At the rev-vdW-DF2 level, NH3 on O/Ru(0001) at an O precoverage of 11.8 atoms/nm² (surface cell area 1.02 nm²) shows a net adsorbate charge (Bader partitioning of the electron density) of 0.23 e, an adsorption-induced work function shift Δφ of -0.82 eV and a highest harmonic wavenumber of the adsorbate of 3409 cm⁻¹.

According to rev-vdW-DF2, MoO2Cl2 adsorbed on Mo(321) precovered with 7.2 CH3 per nm² (1.11 nm² cell) (remark: the layer rearranges into a higher form than its reference, and a lower one may exist; the search may have missed a lower arrangement of the layer) has a net adsorbate charge (Bader partitioning of the electron density) of -2.18 e, an adsorption-induced work function shift Δφ of 0.41 eV and a highest harmonic wavenumber of the adsorbate of 541 cm⁻¹.